* YAlO₃ (yttrium aluminum oxide) in Cmcm, 300 K: r2SCAN meta-GGA median free path (heat carriers) 3.0 nm, median speed (heat carriers) 3.3 km/s, median lifetime (heat carriers) 0.91 ps